First-principles data

Sr2CuO3 (Immm), (001) surface, 19.1 Å film by PBE+D3 => surface energy 0.84 J/m2